formula	case	method	remark	stable charge q between the valence and conduction band edges of a-InGaZnO4 [e]
Al_Ga near the a-Al2O3/a-InGaZnO4 interface	6.3 Å deep in a-InGaZnO4, measured from interface 1	hybrid DFT (HSE06)	one site in one model; shallow levels aren't counted	0.00
oxygen vacancy (V_O) close to the interface between amorphous SiO2 and amorphous InGaZnO4	0.8 Å deep in a-InGaZnO4, measured from interface 1	HISS	one site in one model; shallow levels aren't counted; a lower structure may be missing	2
Al on Ga's site near the interface of amorphous HfO2 on amorphous InGaZnO4	6.4 Å into the amorphous InGaZnO4 from interface 1	hybrid DFT (HSE06)	one site in one model; shallow levels aren't counted	0.00